Calculated properties

We ran DFT (r2SCAN) on Ge3O4 (space group Pbam) (at 600 K) and found that its median speed (heat carriers along the worst direction) is 2.0 km/s and its median lifetime (heat carriers along the worst direction) is 9.4 ps.